{"formula": "lutetium orthoaluminate perovskite", "xc": "HSE06, of the electrons alone, at long wavelengths", "birefringence": 0.029, "refractive index": 1.921, "lab value": "refractive index = 1.94 (298 K, Ce-activated)"}
{"formula": "CoNi₂B₃(010) slab", "sg": "Cmcm", "xc": "r²SCAN", "work function [eV]": 5.17}